compound, symmetry, system, theory, remark, surface energy σ [J m⁻²], expt.
inverse Heusler AlCoCr2(110) slab, -, 4.0 Å film, DFT-PBE, doubtful, 2.17, -
GePd2Si(010) slab, Pmc2_1, 12.6 Å film, MACE-MPA-0 (machine-learned potential), -, 1.37, -
cubic Sn3Y(111) slab, -, 10.7 Å film, PW91, doubtful: it includes the strain energy of another functional's geometry, 0.37, -
rutile titania(110) slab, -, 6.5 Å film, PBEsol+U, doubtful: it includes the strain energy of another functional's geometry, 0.51, "TiO2 (rutile, P42/mnm): mean surface energy = 2.2 J/m² (anhydrous surface)"
face-centered cubic titanium(110) slab, -, 7.2 Å film, MEAM (force field), -, 2.27, Ti (P63/mmc): mean surface energy = 1.7 J/m²
As2Mn2Sr(11-20) slab, P-3m1, 4.0 Å film, DFT-PBEsol, not the ground state, 0.89, -
CoNi4, C2/m, "(001) surface, 15.7 Å film", DFT-PBEsol, -, 2.74, -
Ag2O4SnZn(010) slab, C2/m, 8.0 Å film, MACE-MPA-0 (machine-learned potential), -, 0.80, -